DFT results

Formula, Space group, Case, Functional, CH3 adsorption energy (RPBE) [eV]
VFe6Ge (vanadium iron germanide), P4/mmm, "(112) surface, slab: large", RPBE, 0.43
TaMn2, P63/mmc, "(10-13) surface, slab: large", RPBE, 0.05